Calculated properties

Ta2W4Mo (R-3m) (-1.2% uniaxial strain along [0001]) was studied in DFT (r2SCAN), where its unit-cell parameter a equals 4.530 Å, its lattice constant c equals 19.32 Å, its ρ_calc equals 17.30 g/cm³, its mean nearest-neighbour distance equals 2.721 Å, its shortest Mo–neighbor distance in the first coordination shell equals 2.731 Å and its longest Mo–neighbour distance in the first coordination sphere equals 2.769 Å.